Calculated properties

AlGaIn2N4 [Cm] by LDA -> E_mix (ref. Ga3AlN4 and In3AlN4, both Cm) 24.57 meV atom⁻¹